Calculated properties

crystal & space group & theory & states at the Fermi level [per eV per atom] \\
\hline
V4Mo2C3As3 & C2/c, no. 15 & r2SCAN meta-GGA & 0.54 \\
NaAgCl3 & R-3c & r2SCAN meta-GGA & 0.33 \\